First-principles data

r²SCAN gives neutral antisite niobium on the tantalum sublattice (NbTa) (14-fold site) in Nb3Ta4W (P4/mmm) (32-atom host supercell, chemical potentials taken from the elemental phases) a formation energy E_f of 0.04 eV. GGA-PBEsol gives VW8(110) (I4/mmm) (19.9 Å thick film) (remark: doubtful) an electronic DOS in a window of about ±0.2 eV centered on the Fermi energy of 0.583 states/eV per atom.